compound & symmetry & method & remark & heat of formation [eV/atom] \\
\hline
Ga$_2$Sc$_2$La & I4/mmm & DFT (r2SCAN) & - & -0.6 \\
GeC$_2$N$_4$ & Pn-3m & DFT (r2SCAN) & doubtful: two programs disagree under PBEsol & 0.2 \\
chromium diphosphide & P-6m2 & DFT (r2SCAN) & - & -0.3 \\
MoW$_3$C$_4$ & P-6m2 & hybrid DFT (HSE06) & doubtful: it includes the strain energy of another functional's geometry & -0.2 \\
LiNaK$_2$Te$_2$ & P-4m2 & DFT (PBEsol) & - & -1.0 \\
AgGeP & R3m & PET-OMat-S+D3(BJ) (machine-learned potential) & - & 0.1 \\
InTa$_3$B & Pm-3m & hybrid DFT (HSE06) & - & 0.0 \\
AsTeCl & P63mc & r²SCAN+D3(BJ) & - & -0.4 \\
Al$_3$InAu$_2$ & P-4m2 & DFT (r2SCAN) & - & -0.4 \\
Cd$_2$GeSiAs$_3$P & P1 & PET-OMAD-S (machine-learned potential) & - & -0.1 \\
Ca4MgTe3S2 & Imm2 & DFT (r2SCAN) & - & -1.9 \\
In$_4$Cu$_2$SbPSe$_4$ & C222 & BEEF-vdW & - & -0.3 \\
Ga$_3$Zr$_4$Hf$_2$N$_3$ & P1 & DFT (PBEsol) & - & -1.2 \\
TeSe$_3$O$_8$ & Pm & SevenNet-0+D3(BJ) (machine-learned potential) & - & -0.8 \\
TiZr$_3$Mg$_2$O$_{10}$ & Cm & DFT (PBEsol) & - & -3.2 \\
SnZnAg$_2$ & I-4m2 & DFT (LDA) & doubtful: it includes the strain energy of another functional's geometry & 0.1 \\